Calculated properties

## tetragonal La1 Pd2 Ti1 in P4/mmm, on the lattice of LaScPd2
DFT-r2SCAN results
⟨dNN⟩: 2.893 Å
mean bond length between the Ti site and its 8 nearest neighbours: 2.763 Å

## trigonal Al2 Lu1 Si2 in P-3m1, +1.6% biaxial strain in the (0001) plane
DFT-PBEsol results
remark: without LO-TO splitting
maximum zone-center phonon frequency (no LO-TO splitting): 366 cm⁻¹